* V/CdZnTe2(001) interface: r²SCAN interfacial energy γ 0.742 J m⁻²
* tetragonal HfO2(100) on top of MgF2(110): r²SCAN+rVV10 ideal work of separation 1.08 J m⁻², smallest cross-interface atomic separation 2.03 Å, interface dipole Δ -1.78 eV
* CoB(001) on top of TiSi(110): r²SCAN+rVV10 ideal work of separation 3.69 J m⁻², smallest cross-interface atomic separation 2.00 Å, contact potential 0.759 eV
* HfO2 covered by Sn: r²SCAN with HSE06 band edges (remark: a learned potential made the glass; doubtful) barrier height Φ_Bp 3.67 eV
* Al2O3 covered by NbTl: r²SCAN with HSE06 band edges (remark: a learned potential made the glass; doubtful) barrier height Φ_Bp 4.08 eV
* luzonite Ga0.75Al0.25As in P-43m: DD-r²SCANH with spin-orbit coupling difference between the lowest direct and fundamental band gaps (E_dir − E_g) in DD-r2SCANH 0.00 eV
* TiSi2(010) (Cmcm) on top of ZrSi(010): r²SCAN+rVV10 ideal work of separation 2.98 J m⁻², smallest cross-interface atomic separation 2.43 Å, contact potential -0.783 eV
* YP(100) on top of KAgO(110): r²SCAN+rVV10 (remark: this method failed a lab check: work of separation) ideal work of separation 0.708 J m⁻²
* IrZr3N in Cmcm: r²SCAN −ΔE for reaction with Mg(s) 0.00 eV per Mg atom, first-step mass gain due to Mg uptake 0.0 %
* Cu2ZnSiTe4(103) on top of SnSe(100) (Pnma): r²SCAN+rVV10 ideal work of separation 0.361 J m⁻², smallest cross-interface atomic separation 2.43 Å, interface dipole Δ 0.364 eV
* R-3m B6O(0001) on P42/mnm TiO2(101): r²SCAN+rVV10 with HSE06 band edges valence band discontinuity ΔE_v (positive if higher in B6O) 0.448 eV, conduction band discontinuity ΔE_c (positive if higher in B6O) -0.123 eV
* I-42d ZnSiAs2(110) on P-4m2 Si3Ge(112) [diamond structure (110)]: r²SCAN+rVV10 ideal work of separation 2.45 J m⁻², smallest cross-interface atomic separation 2.34 Å, interface dipole Δ -0.217 eV
* KLaS2(10-14) deposited on MoSe2(0001), fit 2: r²SCAN+rVV10 with HSE06 band edges valence band discontinuity ΔE_v (positive if higher in KLaS2) -0.275 eV, conduction band discontinuity ΔE_c (positive if higher in KLaS2) 1.77 eV
* HfH2(101) on top of Al(111): r²SCAN+rVV10 ideal work of separation 1.96 J m⁻², smallest cross-interface atomic separation 2.01 Å, contact potential -0.291 eV
* NbAs2(001) on top of InP(110): r²SCAN+rVV10 (remark: this method failed a lab check: work of separation) ideal work of separation 1.88 J m⁻²
* Fm-3m Au(111) on R-3m Al4C3(0001): r²SCAN+rVV10 smallest cross-interface atomic separation 2.51 Å, interface dipole Δ 1.37 eV
* Fm-3m Au(111) on P42/mnm MoO2(101): r²SCAN+rVV10 ideal work of separation 1.47 J m⁻², smallest cross-interface atomic separation 2.85 Å
* WTeSe/PtSe2 vdW heterojunction: r²SCAN+rVV10 interfacial binding energy (E_b) 16.2 meV/Å², d_interlayer 3.47 Å, interface dipole Δ -0.0631 eV
* InP–In0.0625Al0.375Ga0.5625As heterointerface grown on InP(110): HSE06 + SOC conduction band discontinuity ΔE_c (positive if higher in In0.0625Al0.375Ga0.5625As) 0.0253 eV, valence band discontinuity ΔE_v (positive if higher in InP) -0.395 eV, computed bandgap of InP 1.38 eV, computed bandgap of In0.0625Al0.375Ga0.5625As 1.01 eV
* GaGeTe(0001) deposited on trigonal SiO2(10-10): r²SCAN+rVV10 with HSE06 band edges valence band discontinuity ΔE_v (positive if higher in GaGeTe) 4.21 eV, conduction band discontinuity ΔE_c (positive if higher in GaGeTe) -2.85 eV
* HfS2(0001) on top of SrS(100): r²SCAN+rVV10 ideal work of separation 0.359 J m⁻², smallest cross-interface atomic separation 3.39 Å, interface dipole Δ 0.572 eV
* Al(110) contact on CsAu(110): r²SCAN+rVV10 with HSE06 band edges (remark: this method failed a lab check: a barrier's change between two metals on one substrate) barrier height Φ_Bn -0.159 eV, barrier height Φ_Bp 1.23 eV
* Cu3Ge(001) on top of TeO2(101): r²SCAN+rVV10 (remark: this method failed a lab check: work of separation) ideal work of separation 0.626 J m⁻²
* Fm-3m Co(111) on Pnma SrZnO2(001): r²SCAN+rVV10 (remark: this method failed a lab check: work of separation) ideal work of separation 1.70 J m⁻²
* Cmcm Pd3Te2(010) on F-43m CdTe(110): r²SCAN+rVV10 smallest cross-interface atomic separation 2.67 Å, interface dipole Δ 0.0578 eV
* Ta(110) on top of In2O3(110): r²SCAN+rVV10 (remark: this method failed a lab check: work of separation) ideal work of separation 3.91 J m⁻²
* Al(110) contact on GeSe(100), fit 2: r²SCAN+rVV10 with HSE06 band edges (remark: this method failed a lab check: a barrier's change between two metals on one substrate) barrier height Φ_Bn 0.677 eV, barrier height Φ_Bp 0.654 eV
* monolayer ZrS2 on Zn(10-10): r²SCAN+rVV10 ΔE_vac on adding the sheet 0.861 eV
* AlxGa1−xSb (x = 0.375)–AlSb heterointerface grown on GaSb(001): HSE06 + SOC conduction band discontinuity ΔE_c (positive if higher in AlSb) 0.115 eV, valence band discontinuity ΔE_v (positive if higher in Al0.375Ga0.625Sb) 0.283 eV, computed bandgap of Al0.375Ga0.625Sb 1.06 eV, computed bandgap of AlSb 1.46 eV
* KSmS2(10-14) deposited on Ba3In2O6(001): r²SCAN+rVV10 with HSE06 band edges (remark: 4f levels left out) valence band discontinuity ΔE_v (positive if higher in KSmS2) 1.40 eV, conduction band discontinuity ΔE_c (positive if higher in KSmS2) 2.38 eV
* P-3c1 Mg4Nb2O9(0001) on Pa-3 RuTe2(111): r²SCAN+rVV10 with HSE06 band edges valence band discontinuity ΔE_v (positive if higher in Mg4Nb2O9) -1.47 eV, conduction band discontinuity ΔE_c (positive if higher in Mg4Nb2O9) 3.08 eV
* TaMoN(001) on top of PbTe(100): r²SCAN+rVV10 smallest cross-interface atomic separation 2.97 Å, interface dipole Δ -0.901 eV